First-principles data

HSE06 predicts that a W–O defect pair (W(Hf)–O(i)) in monoclinic HfO2 (charge -1, spin 1/2, about C1 symmetry, nucleus: O with 1 W at 2.05 Å, 2 Hf at 2.06 to 2.09 Å and 1 O at 2.33 Å, 2.05 Å from the atom with the most spin) has a ¹⁷O HFC principal value Aii (lowest in magnitude) of 0.94 MHz, a ¹⁷O HFC principal value Aii (second largest in magnitude) of 4.54 MHz, a ¹⁷O HFC principal value Aii (greatest in magnitude) of -8.24 MHz and a core correction A1c to the ¹⁷O Fermi-contact hyperfine coupling of 0.43 MHz.